Within r2SCAN+U, trigonal TbCrTeO6 [P-31c] is found to have a volume of 12.4 Å³/atom.

trigonal PtAg2 [P-3m1] was studied in DFT-r2SCAN, where its density equals 13.94 g/cm³, its energy above competing phases equals 0 meV/atom, its cohesive energy equals 3.86 eV/atom and its states at Fermi level equals 0.35 per eV per atom.